* CeRuSbO (space group P4/nmm): rev-vdW-DF2 net magnetization 0.19 μB per atom
* orthorhombic Mn₄RhPdNi₂ (space group #65), at a pressure of 10 GPa: r²SCAN net magnetization 1.93 μB per atom
* VTe (space group Cmcm): WC net magnetization 0.00 μB per atom
* orthorhombic MnIrZn₄ (space group #71): optB88-vdW (remark: not the ground state) net magnetization 0.62 μB per atom
* rhombohedral KTiTe₂ (space group #160), in the KZrTe₂ lattice: r²SCAN net magnetization 0.25 μB per atom
* rhombohedral HfCuF₆ (space group #148): optB88-vdW net magnetization 0.12 μB per atom
* tetragonal Sr₂YRuO₆ (space group #123): r²SCAN (remark: doubtful) net magnetization 0.29 μB per atom
* NpCo2 (space group Fd-3m), +2.25% biaxial strain in the (001) plane, other dimensions held: LDA net magnetization 0.65 μB per atom
* cubic MnRu₂Li (space group #225): PBEsol+SOC (remark: not the ground state) net magnetization 0.14 μB per atom
* cubic CrRu (space group #221): BEEF-vdW net magnetization 1.00 μB per atom
* hexagonal Zr₂FeN (space group #194): HSE net magnetization 0.32 μB per atom
* KLiMnCl6 (space group P312): PBEsol+SOC net magnetization 0.33 μB per atom
* tetragonal CrRh₂Pb (space group #139), biaxially strained by +2% in the (001) plane: PBEsol+SOC net magnetization 0.00 μB per atom
* HfMn2Ga5 (space group I4/mmm), spins alternating (110) planes: r²SCAN net magnetization 0.00 μB per atom
* rhombohedral RbFeF₆ (space group #166): MS-B86bl net magnetization 0.38 μB per atom
* Ni4Pd3 (space group I4/mmm): HSE net magnetization 0.64 μB per atom